First-principles data

An O atom (bonded to 1 In and 2 Ga; 2.58 Å from the defect) at an O vacancy holding one H (charge -1; as H on metal; the missing O was bonded to 3 In; nearest metals In at 1.9 Å, In at 1.9 Å, In at 2.0 Å, Zn at 2.9 Å and Ga at 3.5 Å) in InGaZnO4 (amorphous, quench rate = 3 K/ps) was studied in r2SCAN meta-GGA (remark: such values missed their lab check; a learned potential made the glass; metals trap two of the electrons, and in HSE06 such forms are almost never as stable as charge +1; includes a lasting rearrangement of the glass), where its ¹⁷O quadrupolar coupling constant C_Q equals 6.12 MHz and its EFG asymmetry parameter η equals 0.51.